Computed values

Compound; Case; Method; Remark; Peak energy of the proposed reaction pathway with respect to the separately adsorbed reactants [eV]
reaction CuI* + Zn* → ZnI* + Cu* on Cu(111); -; r²SCAN+rVV10//rev-vdW-DF2; "the same calculation in rev-vdW-DF2 missed its lab check; no saddle, and the path may rise further; the top lies below the separated reactants or products"; 0.18
reaction HCl* + O* → OH* + Cl* on Mo(110); -; optB88-vdW//rev-vdW-DF2; "the same calculation in rev-vdW-DF2 missed its lab check; no saddle, as the path falls straight to the products; the top lies below the separated reactants or products"; -0.06
H₂* + Cl* → HCl* + H* on CoSi (100), mixed Co–Si terminated surface; -; r²SCAN+rVV10//rev-vdW-DF2; "the same calculation in rev-vdW-DF2 missed its lab check; no saddle was found on the path; the slab's lower magnetic state isn't used"; 1.26
elementary step AlH(CH₃)₂F* + TaF₄* → Al(CH₃)₂F* + TaHF₄* on Al-terminated Al₃Ta(110); -; RPBE//rev-vdW-DF2; no saddle, as the path falls straight to the products; 0.66
elementary step HCl* + O* → OH* + Cl* on Al₃Ti(110) with Al termination; -; RPBE//rev-vdW-DF2; "a lower minimum lies just before the saddle; no saddle was found on the path; the top lies below the separated reactants or products"; -0.03
reaction Ni(tmeda)Cl2* + Al(N(CH3)2)2* → Ni(tmeda)Cl* + Al(N(CH3)2)2Cl* on Al/Ni-terminated NiAl(110); tmeda: tetramethylethylenediamine; rev-vdW-DF2; "this method missed its lab check; no saddle was found on the path"; 0.29
conversion of H₂O* + O* to 2 OH* on the Al-terminated RuAl(100) slab; -; r²SCAN+rVV10//rev-vdW-DF2; "the same calculation in rev-vdW-DF2 missed its lab check; no saddle, as the path falls straight to the products; the top lies below the separated reactants or products"; -0.03
elementary step HCl* + O* → OH* + Cl* on Mo₃Si(110) with Si termination; -; rev-vdW-DF2; "this method missed its lab check; no saddle was found on the path; the top lies below the separated reactants or products"; -0.09
the reaction W(N(CH3)2)2* + H* → W(N(CH3)2)* + HN(CH3)2* on W(110); -; r²SCAN+rVV10//rev-vdW-DF2; "the same calculation in rev-vdW-DF2 missed its lab check; no saddle was found on the path"; 2.32
the reaction HfCl* + H* → Hf* + HCl* on Si-terminated HfSi(210) (axes b < c < a); -; rev-vdW-DF2; "this method missed its lab check; freeing the products takes more than this barrier; no saddle, and the path may rise further; a reactant or product has no intact minimum"; 2.59
step in which adsorbed ScBr₃ and adsorbed H react to give adsorbed ScBr₂ and adsorbed HBr on Al/Sc-terminated Al₃Sc(111); -; rev-vdW-DF2; "this method missed its lab check; no saddle, and the path may rise further; the top lies below the separated reactants or products"; 2.44
Ti(CH₃)Cl₂* + AlH₃Cl* ⟶ TiH(CH₃)Cl₂* + AlH₂Cl* step at the Al-terminated γ-TiAl (110) slab; -; r²SCAN+rVV10//rev-vdW-DF2; "the same calculation in rev-vdW-DF2 missed its lab check; the energy of spin polarization is rev-vdW-DF2's; a bond is so stretched that an adsorbate may be little more than its pieces; no saddle, as the path falls straight to the products; the slab's lower magnetic state isn't used; the top lies below the separated reactants or products"; -0.04